Simulation summary

According to r²SCAN+rVV10, KBiGeS$_3$ (P2$_1$/m) has an energy offset between the first and second valence bands of 0.57 eV.